Computed values

Formula, Symmetry, System, Theory, Overpotential of oxygen evolution [V], Free energy of the step from OH to O [eV], Free energy of adsorbed OH [eV]
Sr₂GdOsO₆, C2/m, face: (1 0 0), DFT (r2SCAN), 1.46, 0.37, -0.06
triclinic nickel metavanadate, -, face: (1 0 0), r2SCAN+U, 1.08, 2.21, 2.31
iron orthogermanate (Fe₂GeO₄), Fd3̄m, u: Fe 3, r2SCAN+U with 3 eV on Fe, 0.77, 2.00, 0.45
NaMnVO₄, Pnma, face: (1 0 1), r2SCAN+U, 0.44, 1.28, 0.65
Sr2NiMoO6, I4/m, face: (0 0 1), r2SCAN+U, 0.95, 1.98, 2.18
nickel tungstate (NiWO₄), P2/c, u: Ni 0.9, r2SCAN+U with 0.9 eV on Ni, 0.81, 2.04, 1.84
monoclinic strontium cobalt tungstate, -, "face: (0 1 0), u: Co 4.3", r2SCAN+U with 4.3 eV on Co, 1.02, 2.25, 0.26
CrVMoO₇, P1̄, "face: (0 1 0), u: Cr 3", r2SCAN+U with 3 eV on Cr, 0.54, 1.61, 1.77